GaAl$_{2}$As$_{2}$Sb (space group Imm2, No. 44), (010) biaxial strain, ε$_{∥}$ = +3.6%, ε$_{⊥}$ = 0 by PBEsol+D3(BJ) => theoretical band gap 0.70 eV
Li2Ta2SeS3 (space group P3m1), -0.75% uniaxial strain along [1-100] by DFT-HSE06 => theoretical band gap 1.10 eV